Calculated properties

According to GGA-PBEsol, a neutral Ba-site vacancy in tetragonal BaAl$_4$ (space group I4/mmm) (25-atom supercell) has a mean outward relaxation of the nearest neighbours around the defect of -0.025 angstrom and a maximum host-atom displacement of 0.058 angstrom. At the GGA-PBE level, a neutral Ge vacancy (site 5 of 6) in SnSi5Ge6 (space group Pm) (24-atom cell) shows a mean outward relaxation of the nearest neighbours around the defect of -0.159 angstrom and a maximum host-atom displacement of 0.280 angstrom. At the PBE+D3(BJ) level, a neutral S vacancy (site 1 of 3) in TiSnS3Se (space group P3m1) (24-atom cell) shows a mean outward relaxation of the nearest neighbours around the defect of 0.285 angstrom and a maximum host-atom displacement of 0.290 angstrom. According to GGA-PBE, neutral Sn on the Pb site in orthorhombic Pb$_2$TiSnO$_6$ (space group Amm2) (30-atom supercell) has a mean outward relaxation of the nearest neighbours around the defect of 0.009 angstrom and a maximum host-atom displacement of 0.178 angstrom. According to DFT-LDA, neutral P on the Ga site in zinc-blende GaP (space group F$\bar{4}$3m) (32-atom supercell) has a mean outward relaxation of the nearest neighbours around the defect of 0.052 angstrom and a maximum host-atom displacement of 0.052 angstrom. According to GGA-PBE, a neutral N-site vacancy (site 2 of 2) in orthorhombic Hf$_4$CN$_3$ (space group Cmmm) (32-atom supercell) has a mean outward relaxation of the nearest neighbours around the defect of 0.054 angstrom and a maximum host-atom displacement of 0.068 angstrom. At the GGA-PBE level, neutral Al on the Sb site in rhombohedral InAlAsSb (space group R3m) (28-atom supercell) shows a mean outward relaxation of the nearest neighbours around the defect of -0.095 angstrom and a maximum host-atom displacement of 0.180 angstrom. According to GGA-PBEsol, neutral P on the As site in monoclinic Al$_6$P$_3$As$_2$Sb (space group C2) (36-atom supercell) has a mean outward relaxation of the nearest neighbours around the defect of -0.065 angstrom and a maximum host-atom displacement of 0.068 angstrom.